DFT results

When HfCp2Me2 adsorbed on bare θ-TaN(0001), ending in Ta (adsorbed without dissociation, 1.12/nm²) is calculated with rev-vdW-DF2 (remark: partly dissociated, with a bond stretched by over 18%; the surface is metastable, as it has a lower form; at best metastable, as a reacted form is lower in r2SCAN+rVV10), the shortest bond from adsorbate C to surface Ta is 2.15 Å.